First-principles data

## layered hexagonal (held flat) ZnO with Mg on 58.3% of the cation sites, stress-free, one quasi-random Mg28Zn20O48 cell
HSE06 on r²SCAN+rVV10 geometries results
remark: not checked against measurements
total energy relative to the wurtzite structure: 12.1 meV per formula unit